DFT results

PET-OMat-S (machine-learned potential) run on RuNiGaAl (P4mm) (remark: without LO-TO splitting) finished: top zone-centre optical mode = 333 cm⁻¹
PBE run on tetragonal YFeNiSi2 (I-4m2) finished: electronic density of states near the Fermi level (within about 0.2 eV) = 0.590 states/eV per atom